Calculated properties

Formula	Symmetry	System	Method	Remark	Result
Ga₂Pt₂Ba	-	(100) film, about 9 Å thick, with In for the outermost Ga	HSE	-	calculated band gap 0.00 eV
GaAgMg₂S₄	I4̄2m, No. 121	(100) face, 14.2 Å film	r²SCAN	-	mean distance to the nearest neighbour 2.321 Å; distance between the film's outermost nuclei 14.53 Å; shortest distance between two atoms 2.189 Å
ordered InAs₀.₅Sb₀.₅	P1, No. 1	neutral As monovacancy (V_As) (site 2 of 2), 32-atom cell	WC	doubtful	net spin moment of the cell 0.367 μB; largest spin moment on one atom 0.051 μB
GaPt₂Ti₃	P4/mmm, No. 123	Ga-site Hg (Hg_Ga), 1 in 4	r²SCAN	-	lattice constant a 2.820 Å; lattice constant c 11.74 Å; mean distance from the doped site to its 12 nearest neighbours 2.844 Å; change in volume per atom 1.520 %
PbS₂	Pnnm, No. 58	(100) face, 10.8 Å film	GW (G0W0@r²SCAN)	-	calculated band gap 1.59 eV
W₃NbSi₈	P4/mmm, No. 123	neutral W monovacancy (V_W) (site 2 of 2), 48-atom cell, from the pure elements	MS-B86bl	doubtful: it includes the strain energy of another functional's geometry	formation energy 3.74 eV
Na2CuCl3	I4/mmm	-	GGA-PBEsol	-	shear modulus (Hill average) 15.19 GPa; Young's modulus (Hill average) 39.49 GPa; Poisson's ratio (Hill average) 0.300; longitudinal speed of sound in a polycrystal 4.172 km/s; transverse speed of sound in a polycrystal 2.229 km/s; elastic Debye temperature 275.2 K
ordered SnS₀.₅Se₁.₅	R3̄m, No. 166	sheet, 1 layer	DFT-LDA	-	calculated band gap 0.75 eV
Pd₄RuSc₅	P4/mmm, No. 123	(110) face, 6.9 Å film	r²SCAN+SOC	doubtful	density of states within about 0.2 eV of the Fermi level 0.718 states/eV per atom
Sc₄GeSe₃	I4/mmm, No. 139	neutral interstitial Sc (Scᵢ), 32-atom cell	N12	-	density of states within about 0.4 eV of the Fermi level 0.501 states/eV per atom
Ti3Ir	Fm-3m	(110) surface, 8.8 Å film	GGA-PBEsol	-	density of states within about 0.2 eV of the Fermi level 1.492 states/eV per atom
In₂ZnCu₂S₅	P1, No. 1	In-site Hg (Hg_In) (site 1 of 2), 1 in 8	HSE	-	substitution energy 2.06 eV